First-principles data

crystal; system; theory; remark; core-level Si 2p3/2 binding energy (from the vacuum level of the adsorbate-free surface, calibrated to one measured line) [eV]; core-level Si 2p3/2 binding-energy shift (relative to the substrate's own line) [eV]
Si(100)-(2×1) with two F atoms per dimer, one at each end; "surface Si atom (bonded to 3 Si, and to F of the adsorbate; 2.8 Å below the adsorbate-free surface's top heavy atom) beside reacted ClF3 (split into Cl (on Si) and 3 × F (on Si)), coverage 0.85 per nm²"; HSE06 ΔSCF on r²SCAN+rVV10 geometries; other products may be lower; 106.77; 1.05